Simulation summary

r²SCAN run on amorphous Si50Al43B7 oxynitride with 12% N (remark: a learned potential made the glass) finished: static dielectric constant = 5.77
r²SCAN run on melt-quenched amorphous HfScOxNy (Hf:Sc = 65:35, O:N = 50:50) (remark: a learned potential made the glass) finished: static dielectric constant = 25.1
r²SCAN run on melt-quenched amorphous Zn0.6Ga0.4O1.2 (remark: a learned potential made the glass) finished: static dielectric constant = 11.8
r²SCAN run on melt-quenched amorphous H-N-C-Si (20 at.% N, 15 at.% C and 15 at.% Si, balance H, 2.302 g/cm3) (remark: a learned potential made the glass) finished: static dielectric constant = 6.13
r²SCAN run on melt-quenched amorphous AlSiOxNy (Al:Si = 50:50, O:N = 59:41) (remark: a learned potential made the glass) finished: static dielectric constant = 7.87
r²SCAN run on melt-quenched amorphous Zn0.75W0.14In0.11O1.335 (remark: a learned potential made the glass) finished: static dielectric constant = 14.3
r²SCAN run on melt-quenched amorphous SiYAlOxNy (Si:Y:Al = 50:38:12, O:N = 85:15) (remark: a learned potential made the glass) finished: static dielectric constant = 11.1
r²SCAN run on amorphous Si50B43Al7 oxide (remark: a learned potential made the glass) finished: static dielectric constant = 3.63
r²SCAN run on melt-quenched amorphous SiOxNy (O:N = 18:82) (remark: a learned potential made the glass) finished: static dielectric constant = 7.82
r²SCAN run on melt-quenched amorphous Ge0.15Sb0.26Te0.09Se0.5 (remark: a learned potential made the glass) finished: static dielectric constant = 19.2
r²SCAN run on melt-quenched amorphous Al0.76B0.18Si0.06O1.53 (remark: a learned potential made the glass) finished: static dielectric constant = 7.83
r²SCAN run on melt-quenched amorphous Ge0.59Ta0.31Zr0.05Te0.05O2.155 (remark: a learned potential made the glass) finished: static dielectric constant = 10.6
r²SCAN run on melt-quenched amorphous AlSiOxNy (Al:Si = 50:50, O:N = 91:9) (remark: a learned potential made the glass) finished: static dielectric constant = 6.63
r²SCAN run on melt-quenched amorphous SiBOxNy (Si:B = 64:36, O:N = 50:50) (remark: a learned potential made the glass) finished: static dielectric constant = 5.36
r²SCAN run on melt-quenched amorphous Si0.59P0.21B0.15Zr0.05O2.03 (remark: a learned potential made the glass) finished: static dielectric constant = 4.33
r²SCAN run on melt-quenched amorphous Ge0.37Te0.5Se0.13 (remark: a learned potential made the glass) finished: static dielectric constant = 23.3
r²SCAN run on melt-quenched amorphous Si0.8Al0.2O1.9 (remark: a learned potential made the glass) finished: static dielectric constant = 4.25
r²SCAN run on amorphous Si67La19Al14 oxide (remark: a learned potential made the glass) finished: static dielectric constant = 6.85
r²SCAN run on amorphous Hf50Si23Lu16Al11 oxide (remark: a learned potential made the glass) finished: static dielectric constant = 12.3
r²SCAN run on melt-quenched amorphous Hf0.69Zr0.14Ta0.12La0.05O2.035 (remark: a learned potential made the glass) finished: static dielectric constant = 20.2
r²SCAN run on amorphous Ta80Ge20 oxide (remark: a learned potential made the glass) finished: static dielectric constant = 16.2
r²SCAN run on melt-quenched amorphous B-N-H (45 at.% N and 10 at.% H, balance B, 2.559 g/cm3) (remark: a learned potential made the glass) finished: static dielectric constant = 7.28
r²SCAN run on melt-quenched amorphous Si–N (73 at.% Si and 27 at.% N, 2.443 g/cm3) (remark: a learned potential made the glass) finished: static dielectric constant = 12.8
r²SCAN run on melt-quenched amorphous Si0.64Y0.28Al0.08O1.82 (remark: a learned potential made the glass) finished: static dielectric constant = 7.86